Task: estimate the r²SCAN result for Ir6TaGeSi [P-6].
Answer: near-Fermi-level density of states (DOS, window half-width ≈ 0.2 eV) 0.634 states/eV per atom

Task: estimate the GGA-PBE result for ordered W0.5Mo0.5B [I-4m2].
Answer: near-Fermi-level density of states (DOS, window half-width ≈ 0.2 eV) 0.326 states/eV per atom

Q: What does GGA-PBE give for PtPdNi2Si4 [Pm] (biaxial ε∥ = -1%, (100) plane)?
A: The near-Fermi-level density of states (DOS, window half-width ≈ 0.2 eV) is 0.270 states/eV per atom, the energy difference ΔE with respect to the unstrained lattice is 2.480 meV/atom and the average in-plane normal stress (+ tensile, − compressive) is -2.788 GPa.

Task: estimate the GGA-PBEsol result for ZrTaNb2N4 [R-3m] (at 12 GPa).
Answer: near-Fermi-level density of states (DOS, window half-width ≈ 0.2 eV) 0.373 states/eV per atom

Task: estimate the GGA-PBEsol result for FeCoPtNi [Pmmm].
Answer: near-Fermi-level density of states (DOS, window half-width ≈ 0.2 eV) 0.729 states/eV per atom, ⟨vF⟩ 3.666 10⁵ m/s, spin polarization near the Fermi level -39.94 % and largest atomic spin magnetic moment 2.847 μ_B

Task: estimate the vdW-DF-cx result for TiTaVSi6 [P2] (+3% uniaxial deformation along [010]).
Answer: near-Fermi-level density of states (DOS, window half-width ≈ 0.2 eV) 0.322 states/eV per atom

Q: What does LDA give for RuFeNiAl [F-43m] (+1.6% uniaxial deformation along [111])?
A: The near-Fermi-level density of states (DOS, window half-width ≈ 0.2 eV) is 0.947 states/eV per atom, the ⟨vF⟩ is 2.169 10⁵ m/s, the spin polarization near the Fermi level is -59.49 % and the largest atomic spin magnetic moment is 2.828 μ_B.

Task: estimate the PW91 result for PdInSi [I4mm].
Answer: near-Fermi-level density of states (DOS, window half-width ≈ 0.2 eV) 0.409 states/eV per atom